First-principles data

Formula; Space group; Case; Method; Result; experiment
PbSi2C2Sn; P3m1; -; DFT-PBEsol; density of states within about 0.2 eV of the Fermi energy 0.315 states/eV per atom; -
IrCuGa6; P-6m2; -; DFT (LDA); density of states within about 0.2 eV of the Fermi energy 0.386 states/eV per atom; -
Mn4Ga3Al intermetallic; Pmmm; fixed Ti4Ga3Al cell; rev-vdW-DF2; "density of states within about 0.2 eV of the Fermi energy 0.590 states/eV per atom; electron spin polarization in an energy window around EF -38.39 %; largest local magnetic moment (spin contribution) 2.761 Bohr magnetons"; -
SiPbN2F2; Cmmm; -; DFT (LDA); density of states within about 0.2 eV of the Fermi energy 0.404 states/eV per atom; -
ZrReS3Te; P3m1; -; DFT (LDA); density of states within about 0.2 eV of the Fermi energy 0.885 states/eV per atom; -
diamond-structure Pb; Fd-3m; -; DFT-PBE; "density of states within about 0.2 eV of the Fermi energy 0.303 states/eV per atom; Fermi-surface average of vF 7.676 10⁵ m/s; VRH shear modulus G 8.90 GPa; Young's modulus (Voigt–Reuss–Hill average) 23.96 GPa; elastic stiffness c11 32.71 GPa; elastic stiffness c12 22.42 GPa"; Pb (Fm-3m): shear modulus 5.4 GPa (approximate), Young's modulus 16 GPa
CuO; P42/mmc; +3% biaxial strain in the (001) plane; DFT-PBE; "density of states within about 0.2 eV of the Fermi energy 0.544 states/eV per atom; Fermi-surface average of vF 3.060 10⁵ m/s; E(ε) − E(0) 8.633 meV/atom"; -
Al4AsSb3; Cmmm; -; DFT (LDA); density of states within about 0.2 eV of the Fermi energy 0.446 states/eV per atom; -